DFT results

formula  case  theory  remark  quadrupole coupling C_Q of ²H [MHz]  field-gradient asymmetry η
amorphous InGaZnO4  H atom (of a hydroxyl; nearest O at 1.007 and 1.57 Å; its O has Zn at 1.99 Å (which has 4 O), Zn at 2.04 Å (6 O), In at 2.15 Å (6 O)) at interstitial H (charge +1; as a hydroxyl; nearest metals Zn at 2.3 Å, Zn at 2.3 Å, Zn at 2.6 Å, Zn at 2.6 Å and In at 2.8 Å)  HSE06 on r2SCAN geometries  such values missed their lab check, which had only other elements; a learned potential made the glass  0.176  0.03